- V7Mo [R-3m]: r2SCAN meta-GGA (remark: metallic, and in good metals electrons carry most of the heat) bulk-to-shear modulus ratio 5.49, longitudinal wave speed cL 5.47 km s⁻¹, transverse wave speed cT 2.09 km s⁻¹, mean sound velocity vm 2.37 km s⁻¹, θD 296 K, lower limit of lattice thermal conductivity 0.94 W/(m K)
- NaPuMo2O8 [#82]: r2SCAN meta-GGA bulk-to-shear modulus ratio 2.15, longitudinal wave speed cL 4.43 km s⁻¹, transverse wave speed cT 2.37 km s⁻¹, mean sound velocity vm 2.65 km s⁻¹, θD 334 K, lower limit of lattice thermal conductivity 0.91 W/(m K)